r²SCAN predicts that TaYN<sub>2</sub>O (Pmc2<sub>1</sub>, no. 26) has a heat of formation of -2.20 eV/atom.
rMS-RPBEl gives Al<sub>4</sub>AgSi (R-3m, no. 166) (remark: doubtful: it includes the strain energy of another functional's geometry) a heat of formation of 0.05 eV/atom.
r²SCAN predicts that double perovskite AlLiK<sub>2</sub>H<sub>6</sub> has a heat of formation of -0.36 eV/atom.
r²SCAN gives ScInRb<sub>2</sub>S<sub>4</sub> (P-3m1, no. 164) a heat of formation of -1.57 eV/atom.
SCAN+rVV10 gives In2Se2BrI (Cm) a heat of formation of -0.77 eV/atom.
PBEsol gives Cr<sub>2</sub>WV (Fm-3m, no. 225) a heat of formation of -0.06 eV/atom.
r²SCAN predicts that ordered KAlSe<sub>1.5</sub>S<sub>0.5</sub> (P1, no. 1) has a heat of formation of -1.35 eV/atom.
PET-MAD-S 1.6 (machine-learned potential) gives Sc<sub>2</sub>ZnGeN<sub>4</sub> (I-4, no. 82) a heat of formation of -1.10 eV/atom.
r²SCAN gives Ta<sub>2</sub>K<sub>3</sub>SbO<sub>9</sub> (P-3m1, no. 164) a heat of formation of -2.54 eV/atom.
HSE06 gives In<sub>3</sub>BP<sub>4</sub> (Amm2, no. 38) a heat of formation of -0.06 eV/atom.
SevenNet-0 (machine-learned potential) predicts that CaLaPt2As2 (P-3m1) has a heat of formation of -1.17 eV/atom.
LDA predicts that AlScBi<sub>2</sub>O<sub>6</sub> (R3, no. 146) (remark: doubtful: it includes the strain energy of another functional's geometry) has a heat of formation of -2.55 eV/atom.